Ti3SiC2 [P6_3/mmc], Ga diffusing interstitially by optB86b-vdW on r²SCAN geometries (remark: not checked against measurements) -> migration barrier (within the (001) plane) 0.25 eV, upper bound on the migration barrier (in all three dimensions) 8.47 eV, solution energy at the highest saddle (against bulk Ga) 1.51 eV
diffusion of the pair of substitutional Co and a vacancy on Ni sites along the Σ5 (310)[001] symmetric tilt grain boundary in CsCl-type NiAl by RPBE (remark: not checked against measurements; a lower path may exist) -> migration barrier (along [001]) 1.46 eV, migration barrier (along [1-30]) 2.77 eV, migration barrier in the easiest direction minus the bulk's -1.36 eV, migration barrier in the easiest direction minus the bulk's, plus the segregation energy -1.34 eV
MoSi2 [I4/mmm], In diffusing interstitially by RPBE on r²SCAN geometries (remark: not checked against measurements; a lower, disordered structure isn't counted) -> migration barrier (within the (001) plane) 1.89 eV, upper bound on the migration barrier (in all three dimensions) 3.38 eV
diffusion of the pair of substitutional B and a vacancy on Si sites in bulk tetragonal WSi2 by r2SCAN (remark: this method missed its lab check) -> migration barrier 0.70 eV
WN [Pm-3m], Sn diffusing interstitially by RPBE on r²SCAN geometries (remark: not checked against measurements; a lower path may be missing) -> migration barrier (in all three dimensions) 5.12 eV, solution energy at the highest saddle (against bulk Sn) 10.00 eV
W [Pm-3n], Os diffusing by the vacancy mechanism, on W's site, paired with a vacancy of W by RPBE on r²SCAN geometries (remark: not checked against measurements) -> migration barrier (in all three dimensions) 3.37 eV, top of the highest hop in which the guest moves (above the lowest guest-vacancy pair) 3.37 eV, solute-vacancy binding energy (positive if they attract) 0.22 eV
Re [P6_3/mmc], Mg diffusing by the vacancy mechanism, on Re's site, paired with a vacancy of Re by RPBE on r²SCAN geometries (remark: not checked against measurements) -> migration barrier (within the (001) plane) 1.61 eV, upper bound on the migration barrier (in all three dimensions) 1.79 eV, top of the highest hop in which the guest moves (above the lowest guest-vacancy pair) 0.77 eV, solute-vacancy binding energy (positive if they attract) 0.23 eV
diffusion of the Sc self-interstitial along the Σ3 (112)[1-10] symmetric tilt grain boundary in L12 Al3Sc by RPBE (remark: not checked against measurements; a path might leave an antisite behind) -> migration barrier (along [1-10]) 2.08 eV